triiron aluminide (R-3m, rhombohedral) by r2SCAN => absorption of a small sphere in water (400 to 700 nm) 18 μm²/μm³, absorption of a small sphere in water (700 to 1350 nm) 4.6 μm²/μm³
Ca2 Cr1 Hf1 O6 (P2_1/c, monoclinic) by r2SCAN+U => mean Bader charge (Ca) 1.60 e, mean Bader charge (Cr) 2.12 e, mean Bader charge (Hf) 2.64 e, mean Bader charge (O) -1.33 e
Co1 Na3 O2 (P4_2/mnm, tetragonal) by r2SCAN => volume 16.7 Å³/atom
O8 Pu1 Sr1 Te2 (C2/m, monoclinic) by r2SCAN+rVV10 => mean Bader basin volume (Sr) 17.2 Å³, mean Bader basin volume (Pu) 14.2 Å³, mean Bader basin volume (Te) 18.6 Å³, mean Bader basin volume (O) 15.3 Å³
Hf2V4Ge3C3 (C2/c) by r2SCAN => mean Bader basin volume (Hf) 12.5 Å³, mean Bader basin volume (V) 9.3 Å³, mean Bader basin volume (Ge) 19.5 Å³, mean Bader basin volume (C) 11.7 Å³
Fr2 Po4 Rb1 Ta1 (I-42m, tetragonal) by r2SCAN+rVV10 => mean Bader basin volume (Fr) 46.5 Å³, mean Bader basin volume (Rb) 32.7 Å³, mean Bader basin volume (Ta) 21.1 Å³, mean Bader basin volume (Po) 61.0 Å³
Pt1 Ru3 Y4 (P4/mmm, tetragonal) by r2SCAN => volume 19.9 Å³/atom
Ag3 K1 S2 (Fd-3m, cubic) by HSE06 => calculated least direct gap 2.33 eV, calculated band gap with spin-orbit coupling 2.32 eV
RbZn2(HPO4)(PO4) (P-1) by r2SCAN => elastic constant (C44) 18.7 GPa, elastic constant (C55) 17.5 GPa, elastic constant (C66) 12.4 GPa, elastic constant (C14) -0.8 GPa, elastic constant (C15) 7.6 GPa, elastic constant (C16) 0.1 GPa
C24H16HgMn2N4S6Sb2 (P-1, triclinic) by r2SCAN+rVV10 => mean Bader basin volume (N) 13.2 Å³, mean Bader basin volume (H) 6.6 Å³, mean Bader basin volume (Mn) 11.4 Å³, mean Bader basin volume (Hg) 26.8 Å³, mean Bader basin volume (C) 9.9 Å³, mean Bader basin volume (Sb) 26.4 Å³
As2 Cs2 In2 O7 (Imm2, orthorhombic) by HSE06 => calculated band gap 4.02 eV
Co1 Cu1 Ir1 Si1 (F-43m, cubic), recoil-free γ-ray resonance absorption by iridium-193 by r2SCAN => isomer shift against Ir metal (Ir) 0.02 mm/s